Computed values

silanol-terminated SiO2 (α-cristobalite, (101) face) with 4.9 single ≡Si–OH sites per nm², O atom (in H5HfO3Si; bonded to H and Hf; accepting an H bond from O; one of 2 alike) of the adsorbed product of the step Hf-O-H* + SiH3(NiPr2) → Hf-O-SiH3* + HNiPr2 (earlier: HfCl4 binds at O-H and loses Cl as HCl, then H2O replaces the grafted group's Cl with OH, releasing HCl (three times)), areal coverage of 0.61 per square nanometer by r2SCAN on r2SCAN+rVV10 geometries (remark: the product may have lower forms) => atoms-in-molecules (AIM) charge on O in the ground state -1.30 e, atoms-in-molecules (AIM) charge on O with the core vacancy present and its charge counted -0.92 e, Bader electrons gained by the adsorbate upon core-hole creation (overestimates the charge transfer) 0.16, spread of initial-state O 1s binding-energy shifts over like sites (maximum minus minimum) 0.07 eV
Al(111) surface carrying 10.9 adsorbed hydrogen atoms per nm², with no termination before adsorption, removal of one surface atom as AlH3(g), surface area of 0.83 nm² per cell by rev-vdW-DF2//r2SCAN+rVV10 (remark: not checked against measurements; a rebuilt layer, which a real surface needn't reach; an upper bound) => ΔE_removal at the most favorable site found, with any ligands drawn from the surface 1.54 eV